Rh7Ge (Pmm2) by AM05 -> calculated band gap E_g 0.0 eV